La2Rh3PtP4 in C222, neutral La vacancy, 30-atom cell | r2SCAN | mean radial shift ⟨Δr⟩ of the defect's first neighbours (negative if inward): -0.031 Å | maximum change in position of a host atom: 0.270 Å
strontium hafnate in R-3c, No. 167, neutral strontium-on-hafnium antisite defect, 40 atoms per supercell | r2SCAN | mean radial shift ⟨Δr⟩ of the defect's first neighbours (negative if inward): 0.204 Å | maximum change in position of a host atom: 0.341 Å
Zr2O in P-3m1, No. 164, neutral vacant oxygen site, 27 atoms per supercell | r2SCAN | mean radial shift ⟨Δr⟩ of the defect's first neighbours (negative if inward): 0.016 Å | maximum change in position of a host atom: 0.018 Å
TiMo5PtAl in Pmm2, neutral Pt-on-Ti antisite, 32-atom cell | r2SCAN | mean radial shift ⟨Δr⟩ of the defect's first neighbours (negative if inward): 0.009 Å | maximum change in position of a host atom: 0.132 Å
Ti5Co3 in P63/mcm, No. 193, neutral titanium-on-cobalt antisite defect, 32 atoms per supercell | r2SCAN | mean radial shift ⟨Δr⟩ of the defect's first neighbours (negative if inward): 0.100 Å | maximum change in position of a host atom: 0.187 Å
post-perovskite manganese metagermanate, neutral germanium-on-manganese antisite defect, 30 atoms per supercell | r2SCAN (remark: not the ground state) | mean radial shift ⟨Δr⟩ of the defect's first neighbours (negative if inward): 0.042 Å | maximum change in position of a host atom: 0.082 Å
Fe5Co7Pt2 in C2/m, No. 12, neutral vacant platinum site, 28 atoms per supercell | r2SCAN (remark: doubtful: the result may have an error that comes from the set-up or the analysis) | mean radial shift ⟨Δr⟩ of the defect's first neighbours (negative if inward): -0.056 Å
Sc5SbTe5 in P-1, No. 2, neutral vacant scandium site (site 3 of 3), 33 atoms per supercell | r2SCAN | mean radial shift ⟨Δr⟩ of the defect's first neighbours (negative if inward): -0.002 Å | maximum change in position of a host atom: 0.064 Å
KCr3O8 in P-1, No. 2, neutral vacant chromium site (6-fold site), 36 atoms per supercell | HSE06 | mean radial shift ⟨Δr⟩ of the defect's first neighbours (negative if inward): 0.336 Å | maximum change in position of a host atom: 0.600 Å
Mo2Ru4CuAl in R-3m, No. 166, neutral vacant ruthenium site (8-fold site), 32 atoms per supercell | r2SCAN | mean radial shift ⟨Δr⟩ of the defect's first neighbours (negative if inward): -0.117 Å | maximum change in position of a host atom: 0.151 Å
TaVPt6 in P4/mmm, No. 123, neutral vanadium-on-tantalum antisite defect, 32 atoms per supercell | r2SCAN | mean radial shift ⟨Δr⟩ of the defect's first neighbours (negative if inward): 0.013 Å | maximum change in position of a host atom: 0.022 Å
Hf3ZrS6Se2 in Pm, neutral Hf vacancy (site 3 of 3), 24-atom cell | r2SCAN+D3(BJ) | mean radial shift ⟨Δr⟩ of the defect's first neighbours (negative if inward): -0.272 Å | maximum change in position of a host atom: 1.898 Å
Co2N in Pbcn, neutral N vacancy, 24-atom cell | PBEsol | mean radial shift ⟨Δr⟩ of the defect's first neighbours (negative if inward): -0.030 Å | maximum change in position of a host atom: 0.082 Å
Mg3Cd3STe5 in P3m1, No. 156, neutral vacant sulfur site, 48 atoms per supercell | r2SCAN | mean radial shift ⟨Δr⟩ of the defect's first neighbours (negative if inward): -0.125 Å | maximum change in position of a host atom: 0.913 Å
CaPbTi2O6 in Amm2, neutral Ti vacancy, 30-atom cell | HSE06 | mean radial shift ⟨Δr⟩ of the defect's first neighbours (negative if inward): 0.404 Å | maximum change in position of a host atom: 1.227 Å
Cd3Zn3STe5 in P1, No. 1, neutral vacant tellurium site (site 5 of 5), 24 atoms per supercell | r2SCAN | mean radial shift ⟨Δr⟩ of the defect's first neighbours (negative if inward): -0.078 Å | maximum change in position of a host atom: 0.855 Å
UFe8Al4 in C2/m, No. 12, neutral aluminum-on-iron antisite defect (site 1 of 2), 26 atoms per supercell | PBEsol (remark: doubtful) | mean radial shift ⟨Δr⟩ of the defect's first neighbours (negative if inward): 0.047 Å | maximum change in position of a host atom: 0.338 Å
YNiP in P63/mmc, No. 194, neutral phosphorus-on-nickel antisite defect, 36 atoms per supercell | r2SCAN | mean radial shift ⟨Δr⟩ of the defect's first neighbours (negative if inward): 0.202 Å | maximum change in position of a host atom: 0.204 Å
Ca2AgBiSe4 in P2/m, No. 10, neutral vacant bismuth site, 32 atoms per supercell | r2SCAN | mean radial shift ⟨Δr⟩ of the defect's first neighbours (negative if inward): 0.112 Å | maximum change in position of a host atom: 0.262 Å
Ca5In in P4/mmm, No. 123, neutral vacant calcium site (site 3 of 3), 24 atoms per supercell | r2SCAN | mean radial shift ⟨Δr⟩ of the defect's first neighbours (negative if inward): -0.006 Å | maximum change in position of a host atom: 0.035 Å
Sc5Pd4Au in P4/mmm, No. 123, neutral vacant palladium site (site 1 of 2), 40 atoms per supercell | r2SCAN | mean radial shift ⟨Δr⟩ of the defect's first neighbours (negative if inward): -0.039 Å | maximum change in position of a host atom: 0.223 Å
Zr2Pd2Ag2InAl in P-4m2, No. 115, neutral vacant aluminum site, 32 atoms per supercell | r2SCAN | mean radial shift ⟨Δr⟩ of the defect's first neighbours (negative if inward): -0.042 Å | maximum change in position of a host atom: 0.158 Å
HfZrGe2O8 in Pm, No. 6, neutral vacant oxygen site (site 6 of 8), 24 atoms per supercell | r2SCAN | mean radial shift ⟨Δr⟩ of the defect's first neighbours (negative if inward): -0.019 Å | maximum change in position of a host atom: 0.541 Å
Cs2BiCl5 in I4mm, neutral Bi vacancy, 32-atom cell | HSE06 | mean radial shift ⟨Δr⟩ of the defect's first neighbours (negative if inward): -0.564 Å | maximum change in position of a host atom: 2.251 Å
AgAl7 in R-3m, No. 166, neutral vacant aluminum site (site 2 of 4), 32 atoms per supercell | r2SCAN | mean radial shift ⟨Δr⟩ of the defect's first neighbours (negative if inward): -0.028 Å | maximum change in position of a host atom: 0.071 Å
Ag4Al3 in Immm, No. 71, neutral vacant silver site (next to 6 Ag and 6 Al), 35 atoms per supercell | r2SCAN | mean radial shift ⟨Δr⟩ of the defect's first neighbours (negative if inward): -0.063 Å | maximum change in position of a host atom: 0.142 Å
Sn3Si5CGe7 in Cm, No. 8, neutral vacant germanium site (site 1 of 7), 48 atoms per supercell | r2SCAN | mean radial shift ⟨Δr⟩ of the defect's first neighbours (negative if inward): -0.528 Å | maximum change in position of a host atom: 2.109 Å
HfZr3Al2C2 in P3m1, No. 156, neutral vacant aluminum site (next to 6 Al and 6 Zr), 32 atoms per supercell | r2SCAN | mean radial shift ⟨Δr⟩ of the defect's first neighbours (negative if inward): -0.001 Å | maximum change in position of a host atom: 0.120 Å
Ba2CaAg2S4 in C2/m, No. 12, neutral vacant silver site, 36 atoms per supercell | PBEsol | mean radial shift ⟨Δr⟩ of the defect's first neighbours (negative if inward): -0.030 Å | maximum change in position of a host atom: 0.133 Å
V8Ni in I4/mmm, No. 139, neutral vacant vanadium site (8-fold site), 27 atoms per supercell | r2SCAN (remark: doubtful: the result may have an error that comes from the set-up or the analysis) | mean radial shift ⟨Δr⟩ of the defect's first neighbours (negative if inward): -0.060 Å
Nb2W2MoC5 in P3m1, neutral Mo vacancy, 40-atom cell | r2SCAN | mean radial shift ⟨Δr⟩ of the defect's first neighbours (negative if inward): 0.120 Å | maximum change in position of a host atom: 0.152 Å
In4Ga3N7 in R3m, neutral In-on-Ga antisite (site 1 of 3), 42-atom cell | r2SCAN | mean radial shift ⟨Δr⟩ of the defect's first neighbours (negative if inward): 0.159 Å | maximum change in position of a host atom: 0.161 Å